{"formula": "hexagonal CuIn", "sg": "P6/mmm, no. 191", "xc": "r2SCAN", "colour CIELAB (L*)": 87, "colour CIELAB (a*)": 1, "colour CIELAB (b*)": -3, "colour CIELAB (C*)": 3}
{"formula": "La2CuGa", "sg": "P4/mmm", "xc": "r2SCAN", "colour CIELAB (L*)": 82, "colour CIELAB (a*)": -1, "colour CIELAB (b*)": 2, "colour CIELAB (C*)": 2}
{"formula": "orthorhombic HfTi₂IrAu₂Al₃", "sg": "Amm2, no. 38", "xc": "r2SCAN", "colour CIELAB (L*)": 77, "colour CIELAB (a*)": 2, "colour CIELAB (b*)": 3, "colour CIELAB (C*)": 3}
{"formula": "hexagonal ZrRhSi", "sg": "P6̄2m, no. 189", "xc": "r2SCAN", "colour CIELAB (L*)": 77, "colour CIELAB (a*)": 0.00, "colour CIELAB (b*)": 2, "colour CIELAB (C*)": 2}
{"formula": "cubic Nb₂MnFe", "sg": "Fm3̄m, no. 225", "xc": "r2SCAN", "colour CIELAB (L*)": 83, "colour CIELAB (a*)": -1, "colour CIELAB (b*)": 4, "colour CIELAB (C*)": 4}
{"formula": "orthorhombic Cu₂Al", "sg": "Cmcm, no. 63", "xc": "r2SCAN", "colour CIELAB (L*)": 75, "colour CIELAB (a*)": -2, "colour CIELAB (b*)": -8, "colour CIELAB (C*)": 8}
{"formula": "orthorhombic Pd₃PtSi₂", "sg": "Pmc2₁, no. 26", "xc": "r2SCAN", "colour CIELAB (L*)": 79, "colour CIELAB (a*)": -3, "colour CIELAB (b*)": 5, "colour CIELAB (C*)": 5}
{"formula": "Sr3MgGa", "sg": "Cmcm", "xc": "r2SCAN", "colour CIELAB (L*)": 79, "colour CIELAB (a*)": 4, "colour CIELAB (b*)": -2, "colour CIELAB (C*)": 5}
{"formula": "SrMgIn3", "sg": "I-4m2", "xc": "r2SCAN", "colour CIELAB (L*)": 81, "colour CIELAB (a*)": 1, "colour CIELAB (b*)": 1, "colour CIELAB (C*)": 1}
{"formula": "TaNiGe", "sg": "Pnma", "xc": "r2SCAN", "colour CIELAB (L*)": 75, "colour CIELAB (a*)": 1, "colour CIELAB (b*)": 1, "colour CIELAB (C*)": 1}
{"formula": "orthorhombic ScMgIn₂", "sg": "Cmcm, no. 63", "xc": "r2SCAN", "colour CIELAB (L*)": 81, "colour CIELAB (a*)": 1, "colour CIELAB (b*)": 3, "colour CIELAB (C*)": 3}
{"formula": "orthorhombic Zr₃SiN", "sg": "Cmcm, no. 63", "xc": "r2SCAN", "colour CIELAB (L*)": 74, "colour CIELAB (a*)": 1, "colour CIELAB (b*)": 1, "colour CIELAB (C*)": 1}
{"formula": "cubic NiIrZnGa", "sg": "F4̄3m, no. 216", "xc": "r2SCAN", "colour CIELAB (L*)": 78, "colour CIELAB (a*)": 0.00, "colour CIELAB (b*)": 4, "colour CIELAB (C*)": 4}
{"formula": "trigonal Li₂Mg₆Au", "sg": "P3̄m1, no. 164", "xc": "r2SCAN", "colour CIELAB (L*)": 90, "colour CIELAB (a*)": 0.00, "colour CIELAB (b*)": 0.00, "colour CIELAB (C*)": 0.00}
{"formula": "rhombohedral Sr₂PdZn", "sg": "R3m, no. 160", "xc": "r²SCAN+rVV10", "colour CIELAB (L*)": 82, "colour CIELAB (a*)": -2, "colour CIELAB (b*)": 11, "colour CIELAB (C*)": 11}
{"formula": "tetragonal SrAu₂GaAl", "sg": "P4/nmm, no. 129", "xc": "r2SCAN", "colour CIELAB (L*)": 84, "colour CIELAB (a*)": -3, "colour CIELAB (b*)": -1, "colour CIELAB (C*)": 3}
{"formula": "Ti₂GaN MAX phase", "xc": "r2SCAN", "colour CIELAB (L*)": 79, "colour CIELAB (a*)": -4, "colour CIELAB (b*)": 2, "colour CIELAB (C*)": 4}
{"formula": "Ba2Pt6GeAs", "sg": "R-3m", "xc": "r2SCAN", "colour CIELAB (L*)": 75, "colour CIELAB (a*)": 1, "colour CIELAB (b*)": 0.00, "colour CIELAB (C*)": 1}
{"formula": "orthorhombic CaMgIn", "sg": "Pnma, no. 62", "xc": "r2SCAN", "colour CIELAB (L*)": 83, "colour CIELAB (a*)": 2, "colour CIELAB (b*)": 3, "colour CIELAB (C*)": 4}
{"formula": "BaCa", "sg": "Pmma", "xc": "r2SCAN", "colour CIELAB (L*)": 78, "colour CIELAB (a*)": 0.00, "colour CIELAB (b*)": -2, "colour CIELAB (C*)": 2}
{"formula": "tetragonal Ba₂Pd₄AgSb₃", "sg": "P4̄m2, no. 115", "xc": "r2SCAN", "colour CIELAB (L*)": 72, "colour CIELAB (a*)": 3, "colour CIELAB (b*)": 11, "colour CIELAB (C*)": 12}
{"formula": "orthorhombic Cu₃Au₂Ge", "sg": "Cmmm, no. 65", "xc": "r2SCAN", "colour CIELAB (L*)": 85, "colour CIELAB (a*)": 0.00, "colour CIELAB (b*)": 5, "colour CIELAB (C*)": 5}
{"formula": "Heusler LuNi₂Sn", "sg": "Fm3̄m, no. 225", "xc": "r2SCAN", "colour CIELAB (L*)": 76, "colour CIELAB (a*)": 6, "colour CIELAB (b*)": 12, "colour CIELAB (C*)": 13}
{"formula": "orthorhombic HoAl", "sg": "Pbcm, no. 57", "xc": "r2SCAN", "colour CIELAB (L*)": 79, "colour CIELAB (a*)": 1, "colour CIELAB (b*)": 4, "colour CIELAB (C*)": 4}